First-principles data

Mn₅Ir [Cmmm, orthorhombic] by optB86b-vdW → total magnetic moment per atom 0.00 μB per atom